DFT results

1. RuCl4 on NH-precovered Ru(0001) (7.9 NH/nm²), 1.02 nm² of surface per periodic cell: r2SCAN+rVV10//rev-vdW-DF2 (remark: the same calculation in rev-vdW-DF2 missed its lab check on clean surfaces; it may split as it lands; may be bound too weakly, as this method favours another spin) change in adsorption energy relative to the clean surface (positive = weaker binding) 1.32 eV